1. hexagonal lanthanum sesquioxide, gallium incorporated on the lanthanum sublattice (Ga(La)): HSE06 shortest Ga–O bond length, q = +3 1.84 Å, Ga off-site displacement, q = +3 0.54 Å, shortest Ga–O bond length, q = +2 1.84 Å, Ga off-site displacement, q = +2 0.56 Å, shortest Ga–O bond length, q = 0 1.86 Å, Ga off-site displacement, q = 0 0.78 Å